First-principles data

r²SCAN+rVV10 predicts that thallium gallium selenide (space group No. 140) has a density of 6.94 g/cm³, an energy above competing phases of -81 meV/atom and a cohesive energy of 3.37 eV/atom. In the lab, TlGaSe2 (I4/mcm) shows a density of 6.72 g/cm³ (TlSe type, high-pressure form II, directly measured density). DFT-r2SCAN gives NiAs-type iron mononitride a density of 6.69 g/cm³, an energy above competing phases of 161 meV/atom, a cohesive energy of 4.70 eV/atom and a states at Fermi level of 0.26 per eV per atom. DFT-r2SCAN gives TiCoP (space group Pnma) a density of 6.36 g/cm³, an energy above competing phases of -153 meV/atom, a cohesive energy of 5.40 eV/atom and a states at Fermi level of 0.17 per eV per atom. r²SCAN+U predicts that LiCo3O5 (space group P-1) has a density of 5.47 g/cm³ and an energy above competing phases of 80 meV/atom.